Computed values

[r²SCAN+rVV10] Ra3GaN3 (No. 176): abs. cross section per particle volume (small sphere in water, 400–700 nm) = 9.5 μm²/μm³, abs. cross section per particle volume (small sphere in water, 700–1350 nm) = 3.1 μm²/μm³
[r²SCAN] CaMg4Zn (No. 51): ε1 at 633 nm = -23, imaginary part of the dielectric function at 633 nm = 18
[r²SCAN+rVV10] Sn5Sb4As (I4/mmm): elastic shear modulus = 34.3 GPa, Young's modulus (Y) = 87.1 GPa, Poisson's ratio = 0.27, calculated density = 6.98 g/cm³, modulus of hydrostatic compression = 62.8 GPa, elastic anisotropy index Aᵁ = 1.3
[r²SCAN] K3PbCd2F9 (No. 164): hole effective mass in the ab plane = 1.4 m_e, effective hole mass along the crystallographic c axis = 1.2 m_e
[r²SCAN] Li3Ir2Ga3 (No. 160): Li–Ga nearest-neighbor distance = 2.50 Å, Ir–Ga nearest-neighbor distance = 2.54 Å, closest Li–Li contact distance = 2.57 Å
[r²SCAN] MgIrAuZn (No. 47): reflectivity for light of wavelength 450 nm = 47 %, reflectivity for light of wavelength 550 nm = 55 %, reflectivity for light of wavelength 633 nm = 56 %, reflectivity for light of wavelength 650 nm = 56 %
[r²SCAN+rVV10] K6AtCl5 (No. 12): DOS effective mass md* of the conduction band = 0.41 m_e, effective density of states at the conduction band edge at 300 K = 6.5e+18 cm⁻³, ΔE to next CB = 1.93 eV, valence-band hole effective mass = 8.4 m_e, hole DOS mass mdh = 6.8 m_e, effective density of states at the valence band edge at 300 K = 4.4e+20 cm⁻³
[r²SCAN+rVV10] C5H4ClNO2 (No. 14): mean Bader basin volume V_Bader of C = 8.6 Å^3, mean Bader basin volume V_Bader of H = 4.0 Å^3, mean Bader basin volume V_Bader of O = 16.2 Å^3, mean Bader basin volume V_Bader of N = 13.1 Å^3, mean Bader basin volume V_Bader of Cl = 30.6 Å^3
[r²SCAN+rVV10] CaTi8S16 (No. 164): EFG Vzz (Ca) = -2.79 ×10²¹ V/m², electric field gradient asymmetry η at the calcium nucleus = 0.00, absolute value of the nuclear quadrupole coupling constant of calcium = 2.75 MHz, highest ν_NQR(Ca) = 0.589 MHz
[r²SCAN] CoGa2IO8 (No. 65): conduction-band effective mass = 0.52 m_e
[r²SCAN] SrPdGa (No. 187): lightness in the CIE L*a*b* color space = 83, colour parameter a* = -5, b* coordinate in CIELAB colour space = 8, CIE 1976 a,b chroma = 10
[r²SCAN+U] Sr3CaMn2FeO10 (No. 107): mean Bader basin volume V_Bader of Sr = 15.0 Å^3, mean Bader basin volume V_Bader of Ca = 12.1 Å^3, mean Bader basin volume V_Bader of Mn = 6.5 Å^3, mean Bader basin volume V_Bader of Fe = 6.6 Å^3, mean Bader basin volume V_Bader of O = 12.2 Å^3
[r²SCAN+rVV10] Y2PdTe (No. 63): (ρλ)_max (worst transport axis) = 56.6 ×10⁻¹⁶ Ω m²
[GW (G0W0 from r²SCAN)] α-SrSiO3 (No. 15): theoretical bandgap energy = 7.8 eV
[HSE06] Tm2O2Se (P-3m1) (remark: 4f levels left out): theoretical lowest direct bandgap = 3.18 eV
[r²SCAN shifted to the HSE06 gap] Ba2InO3Cl (No. 129): direct absorption edge (α = 1 μm⁻¹) = 4.14 eV, theoretical offset of the absorption onset above the band gap = 0.74 eV, direct absorption edge (α = 10 μm⁻¹) = 4.80 eV, coefficient of direct absorption for 589 nm light = 0.00 per μm, photovoltaic efficiency limit of a 0.5 μm film from direct optical transitions = 0.0 %